Q: What does r²SCAN with HSE06 band edges give for Ir₂P/AlN(101̄0) (remark: this method failed its lab check)?
A: The electron barrier height is 2.14 eV and the hole barrier height is 3.46 eV.

Task: estimate the r²SCAN+rVV10 with HSE06 band edges result for the Zr-ended SrZrO₃(101)–Pt(001) interface.
Answer: electron barrier height 2.70 eV

Task: estimate the r2SCAN result for CoSi₂(001) film on Si₀.₅Ge₀.₅(001) substrate, Mo on the Co site at the interface (1.62×10¹⁴/cm²) (remark: a lone dopant may differ; an idealized interface; this method failed its lab check).
Answer: n-type Schottky barrier height 0.50 eV and barrier height for hole injection from the contact 0.10 eV

Q: What does r²SCAN+rVV10 with HSE06 band edges give for P4/mmm CoPt(001) on F-43m InP(100) (remark: this method failed a lab check: a barrier's change between two metals on one substrate)?
A: The electron barrier height is 0.73 eV and the hole barrier height is 0.65 eV.

Q: What does r²SCAN+rVV10 with HSE06 band edges give for the ZnAl₂O₄(001)–Al(001) interface?
A: The electron barrier height is 1.23 eV.

Task: estimate the r²SCAN with HSE06 band edges result for TiSi on 4H-SiC(0001) (remark: this method failed its lab check).
Answer: electron barrier height 1.18 eV and hole barrier height 1.96 eV

Task: estimate the r²SCAN+rVV10 with HSE06 band edges result for Pnma TiSi(001) on I4/mcm RbN3(100) (remark: this method failed a lab check: a barrier's change between two metals on one substrate).
Answer: electron barrier height 2.11 eV and hole barrier height 3.45 eV

Q: What does r²SCAN with HSE06 band edges give for Rh2P on GaN(000-1) (remark: this method failed its lab check)?
A: The electron barrier height is 2.43 eV and the hole barrier height is 0.72 eV.